Compound, Space group, Method, Wavenumber of the lowest-lying optical phonon at the Brillouin zone centre (negative if imaginary) [cm-1]
AlIn2GaAs4, P-42m, SevenNet-l3i5 (machine-learned potential), 53.18
monoclinic NiTi2S2Se2, #12, SevenNet-0 (machine-learned potential), 82.54
trigonal elemental selenium, -, PET-OMat-S (machine-learned potential), 83.24
Zn2GeSiN4, Pc, PET-MAD-S 1.6 (machine-learned potential), 138.5